| crystal | space group | theory | result |
|---|---|---|---|
| ordered InAs0.25P0.75 | No. 215 | DFT-r2SCAN | non-SOC r2SCAN band gap 0.84 eV |
| Ca2Au6In | No. 164 | DFT-r2SCAN | atomic volume 21.5 A^3/atom |
| KYb(BH4)4 | C2/c | DFT-r2SCAN | number of 2p electrons per boron atom in filled states 2.7; VBM-referenced center of mass of the occupied B 2p partial DOS -1.37 eV; number of 1s electrons per hydrogen atom in filled states 0.9; VBM-referenced center of mass of the occupied H 1s partial DOS -2.51 eV |
| Mn3Pd12Sn | P4/mmm | DFT-r2SCAN | formation energy from the elements -0.39 eV atom⁻¹ |